SiH$_{3}$N(CH$_{3}$)$_{2}$* on Si-terminated TaSi$_{2}$(10$\bar{1}$2) was studied in r2SCAN+rVV10//rev-vdW-DF2 (remark: the same calculation in rev-vdW-DF2 missed its lab check; some starts fell apart, so it may be short-lived), where its adsorption energy (negative values indicate binding) equals -1.82 eV and its formation energy relative to CH$_{4}$(g), NH$_{3}$(g), SiH$_{4}$(g) and H$_{2}$(g) equals 0.03 eV. Ruthenium on a lattice site (RuW) in cubic tungsten (Im$\bar{3}$m) was studied in LAK + defect scattering theory, where its Δρ$_{0}$/c in the dilute limit equals 6.14 μΩ cm per at.%. the aqueous conversion of [Ni(C6H5O7)(OH)(H2O)2]²⁻ (octahedral, triplet, ligand bound by 1 alcohol OH and 2 carboxyl O, protonated at coordinated alcohol O) to [Ni(C6H5O7)(OH)(H2O)3]²⁻ (octahedral, triplet, ligand bound by 1 alcohol OH and 1 carboxyl O, protonated at coordinated alcohol O) (balanced by liquid water; ligand, in any protonation state: citrate) was studied in r2SCAN-D4/SMD//B3LYP-D4 with no outer waters (remark: not checked against measurements), where its standard Gibbs free energy change at 25 °C equals 28.6 kJ mol⁻¹. o-ZrO$_{2}$ (Pca2₁, polar) with 1.56% of O sites vacant and uncompensated (epitaxial (001) film, in-plane biaxial strain of +2%, Zr$_{32}$O$_{63}$ supercell) was studied in r2SCAN+rVV10 (remark: not checked against measurements), where its direction-averaged clamped-strain static permittivity equals 27.4, its ε$_{zz}$^S (static, z along the film normal) equals 28.6, its one third of the trace of the optical dielectric tensor equals 5.28, its long-axis (a) static dielectric constant, strain-clamped equals 22.8, its constant-strain static dielectric constant, b-axis component equals 30.8 and its static dielectric constant along the polar c axis at fixed strain equals 28.6. hexagonal NiSb$_{3}$Zr$_{5}$ (P6$_{3}$/mcm) was studied in r2SCAN, where its cell parameter a equals 8.611 Å and its cell length c equals 5.793 Å. Experimentally, it has a = 8.53, c = 5.773 Å (Hf5Sn3Cu type). a Si vacancy close to the SiO$_{2}$/4H-SiC interface, SiO$_{2}$ covering both polar faces of the 4H-SiC (depth 5.8 Å in 4H-SiC from interface 1, Si-face (0001) 4H-SiC/SiO$_{2}$, 4-fold C-coordinated site) was studied in TASK (remark: one site in one model; the defect moves or rebonds away from this site; the same calculation in HSE06 missed its lab check), where its Fermi level above the 4H-SiC VBM at which charge states +2 and +1 have equal formation energy equals 1.12 eV, its Fermi level above the 4H-SiC VBM at which charge states +1 and 0 have equal formation energy equals 1.80 eV and its Fermi level above the 4H-SiC VBM at which charge states 0 and -2 have equal formation energy equals 1.73 eV. Within HISS, the vacancy-hydrogen pair (V$_\text{Ga}$–H$_\text{i}$) in wurtzite gallium nitride (overall spin moment 1 μB when the defect charge is -1, 0 μB when it is -2) (remark: such barriers missed their lab check, and real ones can be far lower) is found to have an electron capture barrier E$_{b}$ (classical, CCD, initial charge state q = -1) of 0.42 eV, a Marcus activation energy for electron capture by the defect in charge state -1 of 0.45 eV and a hole capture barrier from Marcus theory (initial charge state -2) of 0.72 eV. calcium-doped wurtzite ZnO (25% of cation sites) ((0001) film, -3% epitaxial strain, one Zn$_{36}$Ca$_{12}$O$_{48}$ SQS supercell, single-domain state) was studied in PBEsol (remark: not checked against measurements), where its piezoelectric coefficient e$_{33}$ equals 1.09 C/m², its piezoelectric coefficient e$_{31}$ equals -0.71 C/m², its piezoelectric coefficient e$_{15}$ equals -0.60 C/m² and its e31,f piezoelectric coefficient of a substrate-clamped film equals -1.30 C/m². Within ωB97M-V//ωB97X-D3(BJ), the gas-phase dissociation SeHEt⁺ → SeH + C2H5⁺ (remark: not checked against measurements) is found to have a dissociation energy (T = 0 K) of 1.84 eV. Within transition-state theory on rev-vdW-DF2//r2SCAN+rVV10, the etch step (*Si)2(*SiCl)SiCl + HCl(g) → (*Si)2SiCl2 + *SiHCl (HCl breaking the Si-Si dimer bond; doped with P; P in place of a subsurface Si, two bonds from the site) on Cl/Si(100)-(2×1) with Cl-Si-Si-Cl dimers (1.18 nm² slab model) (remark: r2SCAN+rVV10 missed its lab check on barriers; a state is metallic, and so sensitive to the k-mesh; for very heavy doping, and the dopant's effect is uncertain by about 0.1 eV) is found to have a common logarithm of the rate in s⁻¹ per empty site for crossing the barrier from the gas at 1 Torr and 25 °C of -19.7, a common logarithm of the rate in s⁻¹ per empty site for crossing the barrier from the gas at 1 Torr and 250 °C of -10.0, a common logarithm of the rate in s⁻¹ per empty site for crossing the barrier from the gas at 1 Torr and 600 °C of -4.7 and a log10 of the forward rate constant (s⁻¹) at 25 °C, starting from the adsorbed reactant of -13.7. Within RPBE on rescaled r2SCAN geometries, O bound to the Al vacancy in tetragonal copper dialuminide (I4/mcm) (oxygen uptake from gaseous O$_{2}$ at a site bordered by 3 Al, counting the cost of creating the vacancy by moving one Al to its elemental phase) (remark: not checked against measurements) is found to have an E$_{sol}$ (no ZPE) of -2.33 eV and a solution energy including r2SCAN zero-point energy of -2.29 eV. Within r2SCAN with semicore states, an O atom (bonded to 2 In, 1 Ga and 1 Zn at 1.99 to 2.30 Å) in low-density non-crystalline InGaZnO$_{4}$ (mass density 4.75 g/cm³) (defect-free, melt-quenched sample 1) (remark: such values missed their lab check; a learned potential made the glass) is found to have a nuclear quadrupole coupling constant C_Q of ¹⁷O of 2.73 MHz. the gas-phase dissociation SnMeI2 → SnI2 + CH3 was studied in B2GP-PLYP-D3(BJ)//ωB97X-D3(BJ) (remark: not checked against measurements), where its bond cleavage energy at 0 K equals 1.00 eV. Within r2SCAN, a Zn atom (bonded to 4 O at 1.89 to 2.17 Å) in amorphous In-Zn oxide (In:Zn = 1:2) (defect-free, quenched sample 2) (remark: such values missed their lab check; a learned potential made the glass) is found to have a ⁶⁷Zn quadrupolar coupling constant C_Q of 26.3 MHz and an asymmetry η$_{Q}$ of the quadrupole coupling tensor of 0.72. The hydrogen-hydrogen pair (H$_\text{i}$–H$_\text{i}$) in rutile titanium dioxide (charge 0, spin 1, about C1 symmetry, nucleus: Ti with 6 O at 1.99 to 2.04 Å, 5.46 Å from the atom with the most spin) was studied in PBEsol on HSE06 geometries (remark: hardly checked against measurements for such a metal; much of the isotropic part may be the PAW potential's error; the orbital term is left out, and may be large), where its ⁴⁷Ti isotropic hyperfine coupling constant equals 5.66 MHz. Within r2SCAN, scandium-doped wurtzite GaN (25% of cation sites) ((0001) film, -2% epitaxial strain, one Ga$_{36}$Sc$_{12}$N$_{48}$ SQS supercell, single-domain state) (remark: the same calculation in r2SCAN+rVV10 missed its lab check) is found to have a piezoelectric charge constant d$_{33}$,f of a clamped film, perpendicular to the film plane of 2.87 pm/V.